r²SCAN predicts that a slab model of the (110) surface of Pd3In2Sb (around 12 Å in thickness, indices relative to the ordered structure's axes, outermost In exchanged for Cd) has a density of states within about 0.2 eV of the Fermi level of 0.307 states/eV per atom.

r²SCAN predicts that La8AsSe4S3 in R-3m, rhombohedral has a density of states within about 0.4 eV of the Fermi level of 0.501 states/eV per atom.

LDA predicts that CuAgRhI6 in R3, rhombohedral (remark: doubtful: it includes the strain energy of another functional's geometry) has a formation energy of -0.50 eV per atom.

AK13 predicts that CdHfN2 in P3m1 has a hole mass (harmonic mean over directions) of 0.470 m_e.

BEEF-vdW predicts that Fe6SiGe2 in P-62m, hexagonal has a density of states within about 0.2 eV of the Fermi level of 0.616 states/eV per atom, a spin polarisation near the Fermi level of -57.11 % and a largest spin moment on one atom of 2.287 μB.

PBEsol predicts that the point defect Sb_Sn in SrMg6Sn2 in P4/mmm, tetragonal (1/8 substitution) (remark: doubtful) has a density of states within about 0.4 eV of the Fermi level of 0.386 states/eV per atom.

SevenNet-l3i5 (machine-learned potential) predicts that Mg4Te3SO16 in P-43m, cubic (remark: doubtful: the cell and its end members may not have kept one structure) has an energy of mixing from MgSO4 and MgTeO4 in the F-43m structure of 5.977 meV/atom.

rev-vdW-DF2 predicts that chalcopyrite CdSnAs2 in I-42d has an elastic constant C44 of 28.54 GPa, a Poisson's ratio (Hill average) of 0.305, a longitudinal speed of sound in a polycrystal of 3.763 km/s, a transverse speed of sound in a polycrystal of 1.992 km/s and an elastic Debye temperature of 214.2 K. Experiment gives it a transverse speed of sound of 2.06 km/s and a Debye temperature of 234 K (from lattice thermal conductivity and specific heat near 4 K).

HSE06+D3(BJ) gives the point defect N_S (site 1 of 3) in In5Ga3Se5S3 in P3m1, trigonal (1/9 substitution) a calculated gap between filled and empty levels of 0.276 eV.

rVV10 gives WReS4 in P-1, triclinic a density of states within about 0.4 eV of the Fermi level of 0.320 states/eV per atom, a shear modulus (Hill average) of 30.26 GPa, a Young's modulus (Hill average) of 76.74 GPa and a Poisson's ratio (Hill average) of 0.268.

r²SCAN predicts that the point defect Al_Ga in AgCd2GaSe4 in I-42m, tetragonal (1/5 substitution) has a substitution energy of -0.82 eV.

r²SCAN gives the point defect Sb_P (site 6 of 8) in BaP10 in Cmc2_1, orthorhombic (1/60 substitution) a lattice constant a of 6.512 Å, a lattice constant b of 12.91 Å, a lattice constant c of 12.15 Å, a mean distance from the doped site to its 3 nearest neighbours of 2.515 Å and a change in volume per atom of 0.998 %.

PBEsol predicts that ZrTiTa2N4 in Pmm2 has a density of states within about 0.4 eV of the Fermi level of 0.364 states/eV per atom.

optB88-vdW gives the point defect Sn_Mg (next to 3 Ag, 4 Au, 6 Mg and 1 Rh) in Mg4RhAu2Ag in R-3m, rhombohedral (1/16 substitution) (remark: doubtful: it includes the strain energy of another functional's geometry) a substitution energy of 0.85 eV.

r2SCAN+rVV10 gives the neutral point defect V_Se (site 2 of 3) in Sb6SSe3Te5 in P1, triclinic (30 atoms/cell) a calculated widest gap near the Fermi level of 0.380 eV and a calculated gap between filled and empty levels of 0.380 eV.

PBEsol predicts that Ba4PtAg2(110) in C2/m, monoclinic (13.5 Å thick film) has a density of states within about 0.2 eV of the Fermi level of 0.651 states/eV per atom.

r2SCAN+SOC gives Zr2AuAg(110) in P4/mmm, tetragonal (4.3 Å thick film) a work function of 3.64 eV.

r2SCAN+D3(BJ) predicts that the point defect As_Se (next to 2 Al) in LaAlSe3 in C2/m, monoclinic (1/18 substitution) has a net spin moment of the cell of 1 μB and a largest spin moment on one atom of 0.310 μB.

vdW-DF3-opt1 gives Ag2SiSeTe2 in Cmc2_1, orthorhombic a calculated smallest direct gap of 0.624 eV.

r²SCAN predicts that the neutral point defect Zr_Y in Y2ZrZn3 in P-3m1, trigonal (36 atoms/cell) has a largest shift of a host atom of 0.191 Å.

r²SCAN predicts that Cs2LiCrBr6 in P-3m1 has a largest spin moment on one atom of 3.034 μB.

LDA predicts that ScSbSe3 in P2_1/m, monoclinic has a calculated band gap of 0.57 eV.

r²SCAN gives the point defect H_Si in 2H-SiC (1/24 substitution) an onset of strong absorption (10 per μm) of 5.311 eV, a reflectance at 589 nm of 18.39 %, a refractive index at 589 nm of 2.458, an extinction coefficient at 589 nm of 0.302, a refractive index at 193 nm of 3.938 and an extinction coefficient at 193 nm of 1.131.

HSE06 predicts that a (010) film of SrRuSi2 (about 8 Å thick (on the ordered crystal's own axes), with Co for the outermost Ru) has a density of states within about 0.2 eV of the Fermi level of 0.353 states/eV per atom.